DFT results

HSE06 predicts that a N₂Y₃(112̄0) slab (No. 166) (6.9 Å slab) has a calculated bandgap energy of 0.0 eV.

HSE12s predicts that a Bi₂InPd₆(101̄0) slab (No. 189) (19.5 Å slab) has a N(E) within ~0.2 eV of EF of 0.251 states/eV per atom.